Calculated properties

trigonal Ga<sub>2</sub>Ni<sub>2</sub>Ge (P-3m1), (0001) facet by RPBE → RPBE adsorption energy of C 3.20 eV, energy of adsorption of CH<sub>3</sub> (GGA-RPBE) 0.60 eV, difference in adsorption energy (C minus CH<sub>3</sub>) calculated with the RPBE functional 2.60 eV
triclinic Ga<sub>19</sub>K<sub>13</sub>S<sub>32</sub> (P1) by HSE06 → theoretical energy band gap 3.37 eV
orthorhombic Ti<sub>4</sub>Ge<sub>2</sub>N<sub>3</sub> (Cmce) by r2SCAN → V/N 11.9 Å^3/atom
orthorhombic NbCa<sub>4</sub>Li<sub>10</sub>NaSi<sub>4</sub>S<sub>20</sub> (I222) by r2SCAN+rVV10 → magnetic moment per atom 0.00 μB/atom
tetragonal Zr<sub>2</sub>GeSiSe<sub>2</sub> (P-4m2) by PBEsol → bulk modulus 120 GPa
hexagonal BiAgCu<sub>5</sub>Ca<sub>6</sub>P<sub>5</sub> (P-62m) by r2SCAN → ΔH<sub>f</sub> -0.89 eV atom⁻¹
Al2Ti3N4 (P-3m1) by r2SCAN → V/N 10.1 Å^3/atom
orthorhombic InBa<sub>4</sub>O (Cmcm), (041) facet by r2SCAN+rVV10 → γ<sub>surf</sub> 0.46 J/m²
trigonal CuBiSI<sub>2</sub> (P3m1) by r2SCAN+rVV10 → V/N 30.4 Å^3/atom
orthorhombic TmBa<sub>26</sub>O<sub>26</sub>N (Imm2) by r2SCAN0 (remark: 4f moments left out) → magnetic moment per atom 0.00 μB/atom
tetragonal Sc<sub>2</sub>Ba<sub>3</sub>O<sub>5</sub>Cl<sub>2</sub> (I4/mmm), interstitial copper by the study of a defect (r2SCAN, against HSE06's band edges) → formation energy of the defect with the Fermi level at mid-gap, under growth conditions that favour it 2.69 eV, interstitial incorporation energy of copper from its elemental phase, with the Fermi level at the centre of the band gap 2.69 eV
orthorhombic Sn<sub>2</sub>Ga<sub>4</sub>Zr<sub>14</sub>CsSi<sub>8</sub> (Immm) by r2SCAN → ΔH<sub>f</sub> -0.81 eV atom⁻¹
Fr2SrF4 (Pbam), (100) surface by r2SCAN+rVV10 → γ<sub>surf</sub> 0.39 J/m²
Cs8BaNi5Te10 (Cm), (110) surface by HSE06, as a correction to r2SCAN+rVV10 (remark: from the mean of two faces 0.4 eV apart) → ionisation potential at the HSE06 level 3.29 eV, electron affinity χ of the lowest-energy surface calculated with HSE06 1.73 eV
rhombohedral Y<sub>2</sub>CClF (R3m) by r2SCAN+rVV10 → magnetic moment per atom 0.00 μB/atom
rhombohedral PtTe (R-3m), (0001) facet, slab: large by RPBE → RPBE adsorption energy of O 2.07 eV, energy of adsorption of OH (GGA-RPBE) 1.03 eV, difference in adsorption energy (O minus OH) calculated with the RPBE functional 1.04 eV
tetragonal Al<sub>2</sub>Re<sub>10</sub>W<sub>3</sub>V<sub>5</sub> (I4/mmm) by r2SCAN → bulk modulus 306 GPa
hexagonal Ir<sub>3</sub>TbB<sub>2</sub> (P6/mmm), (30-31) facet by r2SCAN → work function φ 4.34 eV
triclinic Nb<sub>5</sub>Ti<sub>14</sub>O<sub>4</sub>N<sub>17</sub> (P-1) by r2SCAN → D<sub>calc</sub> 5.88 g cm⁻³, formation energy ΔE<sub>cp</sub> relative to the most competing phases 84 meV atom⁻¹, atomization energy per atom 6.68 eV atom⁻¹, electronic DOS g(E<sub>F</sub>) 0.35 per eV per atom
AcGaThN2 (P21/m) by r2SCAN → D<sub>calc</sub> 9.86 g cm⁻³, formation energy ΔE<sub>cp</sub> relative to the most competing phases 237 meV atom⁻¹, atomization energy per atom 5.53 eV atom⁻¹, electronic DOS g(E<sub>F</sub>) 0.52 per eV per atom
tetragonal Cu<sub>2</sub>Hf (I4/mmm), (103) facet by r2SCAN → γ<sub>surf</sub> 2.04 J/m²
trigonal Mo<sub>4</sub>W<sub>4</sub>Al<sub>2</sub>Mg<sub>7</sub>N<sub>18</sub>H<sub>2</sub> (P-3m1) by r2SCAN+rVV10 → ΔH<sub>f</sub> -1.09 eV atom⁻¹
cubic CoFeSb (F-43m) by r2SCAN → bulk modulus 144 GPa
triclinic MoPb<sub>2</sub>Te<sub>2</sub>F<sub>26</sub> (P-1) by HSE06 → theoretical min. direct gap 4.71 eV
triclinic Zr<sub>5</sub>Y<sub>2</sub>O<sub>13</sub> (P1) by PBE0 → ΔH<sub>f</sub> -3.62 eV atom⁻¹
half-Heusler FeTaSb, (110) facet, without spin polarization by r2SCAN+rVV10 → work function φ 4.26 eV
CdGa2SiN4 (Pmn21) by HSEsol → theoretical min. direct gap 3.63 eV, theoretical electronic band gap E<sub>g</sub> with SOC included 3.32 eV, D<sub>calc</sub> 6.15 g cm⁻³, formation energy ΔE<sub>cp</sub> relative to the most competing phases 42 meV atom⁻¹
Yb2Mo3O12 (P-421m) by r2SCAN → V/N 16.3 Å^3/atom
AgIn3TeSe4 (P1) by r2SCAN+rVV10 → bulk modulus 35 GPa
trigonal Hf<sub>7</sub>Ca<sub>2</sub>O<sub>16</sub> (P-31m), (0001) facet by r2SCAN → γ<sub>surf</sub> 0.91 J/m²
FeRuPtGe (Pmn21) by r2SCAN → magnetic moment per atom 1.02 μB/atom
tetragonal BiSr<sub>2</sub>BaI<sub>3</sub> (P4/mmm), (001) facet by r2SCAN → γ<sub>surf</sub> 0.22 J/m²